Sn_i in a-SiCN:H ([H] = 21 at.%), q = 0, average of the lowest-energy sites of the cells by r2SCAN (remark: not checked against measurements; the glass is a bond-switching model; the guest binds to a flaw of the glass in some cells; the glass settled further in some cells) -> dissolution energy relative to bulk Sn 0.81 eV, solution energy relative to an isolated Sn atom -2.32 eV
O vacancy with added N near the amorphous Al2O3/amorphous InGaZnO4 interface, 1.6 angstroms inside the InGaZnO4 (amorphous) from interface 2 by HISS (remark: one site in one model; includes a wider rearrangement of the stack; a lower structure may be missing; an unsure charge correction; not checked against measurements) -> energy gain on capture of a free N atom (positive if bound), Fermi level at the a-InGaZnO4 valence band maximum 10.34 eV, dissociation energy for release of a free N atom, EF at midgap of a-InGaZnO4 5.01 eV
amorphous In-Zn oxide (In:Zn = 1:5), O atom (neighbours Zn at 1.96 Å (which has 4 O), In at 2.13 Å (5 O), In at 2.20 Å (6 O), Zn at 2.23 Å (5 O)), defect-free, quenched sample 5, 1 eV broadening, energy scale calibrated to ZnO's measured peak by r2SCAN with half a core hole (remark: such values missed their lab check; a learned potential made the glass) -> oxygen K-edge absorption peak energy (5th of 5 peaks) 547.0 eV
AlN(10-10), with one OH on each top Al and one H on each top N, etch step *Al + *OH + HCl(g) + H2O(g) → *Al-Cl + H2O(g) + H2O(g) (HCl turning OH into H2O, with H2O as the proton's relay), 0.93 nm² cell by r2SCAN+rVV10 (remark: the saddle covers only a later part of the step; the surface is metastable, as it has a lower form) -> Al-Cl distance at the transition state (a bond that the reaction forms) 2.28 Å, O-H distance at the TS (shorter of the two bonds formed) 0.96 Å, O-H bond length at the saddle point, longer of two new bonds 0.97 Å, scissile Cl–H bond length in the transition structure 3.99 Å, scissile O–H bond length in the transition structure 2.05 Å, scissile O–Al bond length in the transition structure 2.53 Å
cleavage of the Ge–Ge bond in the Ge cluster model Ge(GeH3)(OH)2-GeH3 by aqueous HF2⁻, no additional explicit H2O molecules, 1 mol/L etchant, associative route by ωB97M-V/SMD//B3LYP-D4 (remark: this method missed its lab check; the vibrations don't confirm a saddle; with so few waters the separated reactants lie too high, so the etchant seems too reactive) -> electronic energy of transition state 2, where the germanium–germanium bond breaks, relative to infinitely separated reactants 58.5 kJ/mol
vitreous GeO2, one H2O molecule, at the minimum-energy site of one simulation cell, centre 1.74 Å from the closest atom of the guest-free glass, closest contact H···O = 1.75 Å by rev-vdW-DF2 on r2SCAN+rVV10 geometries (remark: not checked against measurements; a learned potential made the glass) -> incorporation energy E_inc (free-gas reference, negative means bound) -0.60 eV
polar orthorhombic (Pca21) Hf0.5Zr0.5O2 with Gd on 6.25% of the cation sites, Ge on 3.12% of the cation sites and compensating vacancies on 1.56% of the O sites, stress-free, one quasi-random Zr15Hf14Gd2GeO63 cell by r2SCAN (remark: not checked against measurements) -> Hill bulk modulus, BH 197 GPa, shear modulus (Voigt–Reuss–Hill average) 92 GPa
decomposition of adsorbed Si3H8 to adsorbed SiH3SiHSiH3 and adsorbed H on silicon-terminated C54 TiSi2(111) with 15.4 preadsorbed fluorine atoms per square nanometer, lateral cell area: 1.36 nm² by optB88-vdW//rev-vdW-DF2 (remark: the same calculation in rev-vdW-DF2 missed its lab check on clean surfaces' barriers; the layer has a lower arrangement that the search missed; the surface itself rearranges; counts from the reactant's rearranged layer; the top may be too high, as its layer is in a higher form than the reactant's; may include a further rebuilding of the surface) -> energy of the activated complex relative to the reactant in the gas phase 1.82 eV
Al(CH3)2* + RhCl(CO)2* → Al(CH3)2Cl* + Rh(CO)2* on Rh(100) by r2SCAN+rVV10//rev-vdW-DF2 (remark: this method puts whole depositions too far uphill) -> reaction energy for separately adsorbed reactants and products -0.27 eV
lone Fe ad-atom on Hf(0001) by PBEsol (remark: the same calculation in r2SCAN+rVV10 missed its lab check on metal adatoms; functionals disagree on its spin; one such structure, met by chance) -> ΔE_ads relative to the free atom, after incorporation into or rearrangement of the surface -5.573 eV
tetragonal SrTiO3 (I4/mcm), Os on Ti's site, charge +2, spin 1, about C1 symmetry, nucleus: O with 1 Os at 1.87 Å, 1 Ti at 2.15 Å and 2 Sr at 2.72 to 2.73 Å, 1.87 Å from the atom with the most spin, mean of 2 alike by HSE06 (remark: some of the distortion may be the host's own) -> smallest-magnitude principal value of the ¹⁷O hyperfine tensor 4.85 MHz, oxygen-17 hyperfine interaction tensor eigenvalue with the middle absolute value 8.06 MHz, oxygen-17 hyperfine interaction tensor eigenvalue farthest from zero -22.4 MHz, core correction A1c to the ¹⁷O Fermi-contact hyperfine coupling 6.07 MHz
one excess Ni atom in organosilicate low-k dielectric (SiCOH) with 1/4 of bridges as CH2, defect charge +1, ensemble average over cells by r2SCAN (remark: the glass is a bond-switching model) -> Bader charge of Ni in the initial-state minimum before the hop 0.74 e, total magnetic moment in the initial state of migration 1 μ_B, distance between Ni and the closest neighboring atom in the initial configuration for migration 1.86 Å, E_strain(IS) of the amorphous host, migration 0.58 eV